Computed values

## LuO<sub>12</sub>Sb<sub>5</sub>Te (P1, No. 1)
rev-vdW-DF2 results
E<sub>mix</sub> (ref. Sb<sub>6</sub>TeO<sub>12</sub> and Lu<sub>6</sub>TeO<sub>12</sub>, both R-3): 18.15 meV per atom